Simulation summary

AlTaSe4 in P2/c by PBEsol -> mean bond length between the Al site and its 6 nearest neighbours 2.545 Å
aluminum tantalate in P2/c, no. 13 by r2SCAN -> mean bond length between the Al site and its 6 nearest neighbours 1.914 Å
AlScIn2N4 in C2/m, no. 12 by r2SCAN -> mean bond length between the Al site and its 6 nearest neighbours 2.138 Å
TlMgAlI2Br4 in C2, no. 5 by r2SCAN -> mean bond length between the Al site and its 6 nearest neighbours 2.606 Å
Sc2AlN3 in C2/m, no. 12 by r2SCAN -> mean bond length between the Al site and its 6 nearest neighbours 2.129 Å
LiAg2Al3O6 in C2/m, no. 12 by r2SCAN -> mean bond length between the Al site and its 6 nearest neighbours 1.917 Å
aluminum vanadate in P2/c, no. 13 by HSE06 -> mean bond length between the Al site and its 6 nearest neighbours 1.911 Å
Li2YAlSeS3 in Pm, no. 6 by r2SCAN -> mean bond length between the Al site and its 6 nearest neighbours 2.534 Å
Sr2AlTaO6 in C2/m by PBEsol -> mean bond length between the Al site and its 6 nearest neighbours 1.910 Å